Computed values

BiTiNbO$_{6}$ [P$\bar{3}$1c] was studied in DFT-r2SCAN, where its principal EFG component V$_{zz}$ at the O site equals 3.54 ×10²¹ V/m², its asymmetry parameter η of the O EFG tensor equals 0.28, its absolute value of the nuclear quadrupole coupling constant of oxygen equals 2.19 MHz and its highest-frequency O NQR line equals 0.647 MHz.
Within DFT-r2SCAN, Co$_{2}$NiGe [P4/mmm] is found to have a principal EFG component V$_{zz}$ at the Co site of 4.96 ×10²¹ V/m², an asymmetry parameter η of the Co EFG tensor of 0.12, an absolute value of the nuclear quadrupole coupling constant of cobalt of 50.3 MHz, a highest-frequency Co NQR line of 10.8 MHz, a principal EFG component V$_{zz}$ at the Ni site of -5.00 ×10²¹ V/m² and an asymmetry parameter η of the Ni EFG tensor of 0.00.
Ta4ZnB [P4/mcc] was studied in DFT-r2SCAN, where its principal EFG component V$_{zz}$ at the Ta site equals -8.29 ×10²¹ V/m², its asymmetry parameter η of the Ta EFG tensor equals 0.69, its absolute value of the nuclear quadrupole coupling constant of tantalum equals 635 MHz, its highest-frequency Ta NQR line equals 129 MHz, its principal EFG component V$_{zz}$ at the Zn site equals 1.29 ×10²¹ V/m² and its asymmetry parameter η of the Zn EFG tensor equals 0.00.
Within DFT-r2SCAN, Ba$_{2}$Au$_{3}$Zn$_{4}$Al [P$\bar{4}$m2] is found to have a principal EFG component V$_{zz}$ at the Ba site of 0.80 ×10²¹ V/m², an asymmetry parameter η of the Ba EFG tensor of 0.36, an absolute value of the nuclear quadrupole coupling constant of barium of 4.54 MHz, a highest-frequency Ba NQR line of 2.32 MHz, a principal EFG component V$_{zz}$ at the Al site of -1.93 ×10²¹ V/m² and an asymmetry parameter η of the Al EFG tensor of 0.00.
BaZnBiF [P4/nmm] was studied in r2SCAN+rVV10, where its principal EFG component V$_{zz}$ at the Ba site equals 4.96 ×10²¹ V/m², its asymmetry parameter η of the Ba EFG tensor equals 0.00, its absolute value of the nuclear quadrupole coupling constant of barium equals 28.3 MHz, its highest-frequency Ba NQR line equals 14.2 MHz, its principal EFG component V$_{zz}$ at the Zn site equals -1.51 ×10²¹ V/m² and its asymmetry parameter η of the Zn EFG tensor equals 0.00.
BaAl$_{2}$ [Imma] was studied in DFT-r2SCAN, where its principal EFG component V$_{zz}$ at the Ba site equals 10.3 ×10²¹ V/m², its asymmetry parameter η of the Ba EFG tensor equals 0.65, its absolute value of the nuclear quadrupole coupling constant of barium equals 58.7 MHz, its highest-frequency Ba NQR line equals 31.4 MHz, its principal EFG component V$_{zz}$ at the Al site equals -0.33 ×10²¹ V/m² and its asymmetry parameter η of the Al EFG tensor equals 0.14.
Within DFT-r2SCAN, CaPtGa$_{3}$ [I4mm] is found to have a principal EFG component V$_{zz}$ at the Ca site of 2.21 ×10²¹ V/m², an asymmetry parameter η of the Ca EFG tensor of 0.00, an absolute value of the nuclear quadrupole coupling constant of calcium of 2.18 MHz and a highest-frequency Ca NQR line of 0.468 MHz.
Within r2SCAN+rVV10, C$_{22}$H$_{20}$CoN$_{6}$O$_{10}$ [P$\bar{1}$] is found to have a principal EFG component V$_{zz}$ at the Co site of -28.1 ×10²¹ V/m², an asymmetry parameter η of the Co EFG tensor of 0.07, an absolute value of the nuclear quadrupole coupling constant of cobalt of 285 MHz and a highest-frequency Co NQR line of 61.0 MHz.
Within DFT-r2SCAN, Li$_{2}$TlLaO$_{4}$ [I$\bar{4}$2m] is found to have a principal EFG component V$_{zz}$ at the La site of 6.07 ×10²¹ V/m², an asymmetry parameter η of the La EFG tensor of 0.00, an absolute value of the nuclear quadrupole coupling constant of lanthanum of 30.2 MHz, a highest-frequency La NQR line of 6.48 MHz, a principal EFG component V$_{zz}$ at the O site of 8.13 ×10²¹ V/m² and an asymmetry parameter η of the O EFG tensor of 0.03.
V4P2N [Pbam] was studied in DFT-r2SCAN, where its principal EFG component V$_{zz}$ at the P site equals -3.86 ×10²¹ V/m², its asymmetry parameter η of the P EFG tensor equals 0.90, its principal EFG component V$_{zz}$ at the N site equals 0.54 ×10²¹ V/m², its asymmetry parameter η of the N EFG tensor equals 0.71, its absolute value of the nuclear quadrupole coupling constant of nitrogen equals 0.268 MHz and its highest-frequency N NQR line equals 0.248 MHz.
Cs$_{2}$Rb$_{3}$InBr$_{6}$ [C2/m] was studied in r2SCAN+rVV10, where its principal EFG component V$_{zz}$ at the Cs site equals 1.32 ×10²¹ V/m², its asymmetry parameter η of the Cs EFG tensor equals 0.85, its absolute value of the nuclear quadrupole coupling constant of cesium equals 0.110 MHz, its highest-frequency Cs NQR line equals 0.022 MHz, its principal EFG component V$_{zz}$ at the In site equals -0.69 ×10²¹ V/m² and its asymmetry parameter η of the In EFG tensor equals 0.86.
Within DFT-r2SCAN, CoNiSi$_{4}$ [R$\bar{3}$m] is found to have a principal EFG component V$_{zz}$ at the Co site of 0.97 ×10²¹ V/m², an asymmetry parameter η of the Co EFG tensor of 0.00, an absolute value of the nuclear quadrupole coupling constant of cobalt of 9.90 MHz, a highest-frequency Co NQR line of 2.12 MHz, a principal EFG component V$_{zz}$ at the Ni site of -0.85 ×10²¹ V/m² and an asymmetry parameter η of the Ni EFG tensor of 0.00.
Na2Hf(OH)6 [R-3] was studied in r2SCAN+rVV10, where its principal EFG component V$_{zz}$ at the H site equals 4.35 ×10²¹ V/m², its asymmetry parameter η of the H EFG tensor equals 0.02, its absolute value of the nuclear quadrupole coupling constant of hydrogen equals 0.300 MHz and its highest-frequency H NQR line equals 0.227 MHz.
Within r2SCAN+U, CrSO$_{4}$·3H$_{2}$O [Cc] is found to have a principal EFG component V$_{zz}$ at the Cr site of -4.23 ×10²¹ V/m², an asymmetry parameter η of the Cr EFG tensor of 0.18, an absolute value of the nuclear quadrupole coupling constant of chromium of 15.3 MHz, a highest-frequency Cr NQR line of 7.72 MHz, a principal EFG component V$_{zz}$ at the S site of 1.60 ×10²¹ V/m² and an asymmetry parameter η of the S EFG tensor of 0.09.
Within DFT-r2SCAN, Sr3Rh4Ga2 [C2/m] is found to have a principal EFG component V$_{zz}$ at the Ga site of 12.2 ×10²¹ V/m², an asymmetry parameter η of the Ga EFG tensor of 0.40, an absolute value of the nuclear quadrupole coupling constant of gallium of 50.5 MHz and a highest-frequency Ga NQR line of 25.9 MHz.
Within DFT-r2SCAN, Ti$_{2}$Pd$_{3}$Al [Cmmm] is found to have a principal EFG component V$_{zz}$ at the Ti site of -1.80 ×10²¹ V/m², an asymmetry parameter η of the Ti EFG tensor of 0.13, an absolute value of the nuclear quadrupole coupling constant of titanium of 10.7 MHz, a highest-frequency Ti NQR line of 2.29 MHz, a principal EFG component V$_{zz}$ at the Al site of -0.77 ×10²¹ V/m² and an asymmetry parameter η of the Al EFG tensor of 0.24.